Computed values

Compound	Symmetry	Method	Result
La2PH2I	P-3m1	r2SCAN + spin-orbit coupling	VB spin splitting 0.00 meV; VB spin-splitting coefficient α 0.00 eV Å; conduction band spin-splitting energy 0.00 meV; spin-splitting strength α in the conduction band 0.00 eV Å
Y12Ni6Te	Im-3	r²SCAN	Y 4d orbital occupancy per atom 2.1; mean energy of the filled yttrium 4d states measured from the Fermi level -1.55 eV; Ni 3d orbital occupancy per atom 8.9; mean energy of the filled nickel 3d states measured from the Fermi level -2.00 eV; Te 5s orbital occupancy per atom 1.7; mean energy of the filled tellurium 5s states measured from the Fermi level -12.49 eV
Mg4Au2In	R-3m	r²SCAN	ħω_p 6.52 eV; r.m.s. Fermi speed 10.1 ×10⁵ m/s; interconnect figure of merit ρλ 12.3 ×10⁻¹⁶ Ω m²; plasma frequency along the direction where it is lowest 5.73 eV; maximum plasma frequency 6.89 eV; ρλ along the most favorable axis 11.2 ×10⁻¹⁶ Ω m²
RbKSn2Br6	R3	r2SCAN+rVV10	hole effective mass in the ab plane 0.52 mₑ; effective mass of holes in the c direction 0.72 mₑ